Q: What does r2SCAN+rVV10 give for AgPbOBr (space group P4/nmm)?
A: The net magnetization is 0.00 μ_B/atom.

Q: What does r2SCAN meta-GGA give for LiCaAl (space group Imma, No. 74)?
A: The crystallographic density D_x is 1.78 g/cm3, the E_compound − E_competing phases is 2 meV per atom, the cohesion energy is 2.61 eV/atom and the DOS at the Fermi level is 0.46 per eV per atom.

In the lab, LiCoO2 (α-NaFeO2 type, R-3m) shows a density of 5.1 g/cm³ (theoretical (X-ray) density).
Task: estimate the r2SCAN+U result for lithium cobalt oxide (LiCoO2) (space group R-3m, No. 166).
Answer: crystallographic density D_x 4.19 g/cm3 and E_compound − E_competing phases 257 meV per atom

Task: estimate the r2SCAN meta-GGA result for Hf2Mo3Zn (space group R-3m, No. 166).
Answer: logarithmic moment ω_log of the Eliashberg spectral function at the r2SCAN level 14.4 meV, London magnetic penetration depth of the defect-free crystal from r2SCAN 49 nm, ξ_clean (r²SCAN) 39 nm, relative spread of the superconducting gap Δ_k across the Fermi surface in r2SCAN 46 % and r2SCAN-calculated λ × mean-squared phonon energy 253 meV²

Q: What does derived from perturbation theory for the dielectric response (r2SCAN) give for PbSnS2 (space group P2_1/m, No. 11)?
A: The birefringence in the layer plane is 0.197.

Task: estimate the r2SCAN+rVV10 result for sodium tin trichloride (NaSnCl3) (space group Pnma, No. 62).
Answer: formation enthalpy -1.59 eV/atom

As measured, BiCuOSe (P4/nmm) has a density of 8.9 g/cm³ (ZrCuSiAs type, 298 K, theoretical density from lattice parameters).
Task: estimate the HSE06 hybrid DFT result for bismuth copper oxyselenide (BiCuOSe) (space group P4/nmm, No. 129).
Answer: computed minimum direct band gap 1.27 eV, crystallographic density D_x 8.83 g/cm3 and E_compound − E_competing phases -43 meV per atom

Q: What does r2SCAN meta-GGA give for RaThO3 (space group P4/mbm, No. 127)?
A: The formation enthalpy is -3.55 eV/atom.

Q: What does r2SCAN meta-GGA give for zirconium monoarsenide (ZrAs) (space group P6_3/mmc, No. 194)?
A: The r2SCAN square-wire resistivity ρ (w = 8 nm, T = 300 K) is 42.8 micro-ohm cm.

Task: estimate the DFT (PBEsol) result for NaPtH3 (space group Pm-3m, No. 221).
Answer: square-wire resistivity ρ (w = 8 nm, T = 300 K) 4.0 micro-ohm cm

Task: estimate the r2SCAN+rVV10, for the best-conducting or the mean polarisation result for MgZrRu2 (space group Fm-3m, No. 225).
Answer: ħω_p of the lowest plasmon (most conductive polarisation or polarisation average) 13.37 eV

Task: estimate the r2SCAN meta-GGA result for BaAu2H (space group P-6m2).
Answer: cell volume per atom 22.2 Å³/atom